First-principles data

compound	symmetry	system	method	remark	P_min (q = -1, EF at VBM), lowest principal value of the elastic dipole tensor Pij (P > 0 for expansion) [eV]	elastic dipole P_mid (intermediate eigenvalue, positive for outward expansion of the crystal), charge -1, EF = VBM [eV]	maximum principal elastic dipole, charge -1, EF − E_VBM = 0 (positive for expansion) [eV]
InGaZnO₄	P2/m	Ga–O complex (Ga_{Zn}–Oᵢ), cation-ordered structure, lowest-energy configuration for each charge state	HSE06	not checked against measurements	3.9	15.0	18.4